Calculated properties

SnGeSi2O8 (Cmm2, #35) was studied in DFT (r2SCAN), where its volume per atom equals 9.2 Å^3/atom.